First-principles data

PBEsol ΔSCF on r2SCAN+rVV10 geometries predicts that an N atom (in C11H24HfN3; bonded to H, 2 C and Hf; donating an H bond to O) of reacted HfCp(NMe2)3 (split into C9H17HfN2 (on O) and C2H7N (with H from the slab, with no bond to the surface)) on amorphous HfO2 with 6.7 OH per nm² (coverage 0.84 per nm²) (remark: not checked against measurements; one small patch, and a learned potential made the glass; other products may be lower) has a N 1s CLS referenced to N bonded to 2 C and Hf in free CpHf(NMe2)3, average of 3 like atoms of 0.40 eV. r2SCAN ΔSCF on r2SCAN+rVV10 geometries gives an N atom (in C16H41HfN4; bonded to 2 C and Hf; N-C 1.45 to 1.46 Å, N-Hf 2.03 Å; one of 2 alike) of reacted Hf(NEt2)4 (turned into C16H41HfN4 (with H from the slab, on O)) on (101) face of alpha-cristobalite SiO<sub>2</sub> carrying 4.9 hydroxyls per square nanometre as single silanols (θ = 0.61 nm⁻²) (remark: not checked against measurements; other products may be lower) a core-level N 1s binding-energy shift relative to N bonded to 2 C and Hf in gaseous Hf(NEt2)4 of -0.16 eV and an initial-state part of the N 1s shift (relative to N bonded to 2 C and Hf in gaseous Hf(NEt2)4) of 0.38 eV. PBEsol ΔSCF on r2SCAN geometries gives the Mg<sub>B</sub>-H<sub>i</sub> complex in boron nitride (BN) in F-43m (charge 0, atom: N with 3 B at 1.50 to 1.51 Å and 1 Mg at 1.82 Å, 1.8 Å from the defect) (remark: such values missed their lab check) a N 1s core-level shift relative to the perfect crystal of -1.39 eV. r2SCAN ΔSCF on r2SCAN+rVV10 geometries predicts that an N atom (in a molecule with no bond to the surface; bonded to 2 C and W; one of 2 alike) of intact adsorbed W(NtBu)2(NMe2)2 on hydroxylated (0001) surface of α-Al<sub>2</sub>O<sub>3</sub> with a bridging OH density of 15.3 nm⁻² (θ = 0.73 nm⁻²) (remark: not checked against measurements) has a core-level nitrogen 1s binding-energy shift relative to N bonded to 2 C and W in gaseous W(NtBu)2(NMe2)2 of -0.69 eV, an initial-state part of the N 1s shift (relative to N bonded to 2 C and W in gaseous W(NtBu)2(NMe2)2) of 0.02 eV and a final-state (screening) part of the N 1s shift (relative to N bonded to 2 C and W in gaseous W(NtBu)2(NMe2)2) of -0.71 eV.